First-principles data

a heterobilayer of InSe stacked on polar α-In₂Se₃ (1×1 on 1×1 cells, the polar layer strained to fit) was studied in r2SCAN+rVV10 (remark: not checked against measurements), where its biaxial strain of the α-In2Se3 layer equals -0.56 %, its magnitude of the electrostatic potential step across a lone α-In2Se3 layer on this lattice equals 1.373 V and its equibiaxial strain in the InSe layer equals 0.00 %.